DFT results

Within Boltzmann equation in PET-MAD, on a structure that the potential relaxed and DFT didn't, tetragonal BeZrN$_2$ in I$\bar{4}$2d, No. 122 (temperature: 300) is found to have a mean lattice thermal conductivity at 300 K by the Boltzmann equation in a learned potential of 5.95 W/(m K), a lattice thermal conductivity in its best direction at 300 K by the Boltzmann equation in a learned potential of 6.15 W/(m K), a lattice thermal conductivity in its worst direction at 300 K by the Boltzmann equation in a learned potential of 5.54 W/(m K), a ratio of the best direction's lattice thermal conductivity to the worst's at 300 K by the Boltzmann equation in a learned potential of 1.11, a mean lattice thermal conductivity with one isotope of each element at 300 K by the Boltzmann equation in a learned potential of 6.01 W/(m K) and a mean width of the phonons, as a share of their frequency, at 300 K by the Boltzmann equation in a learned potential of 2.20 %.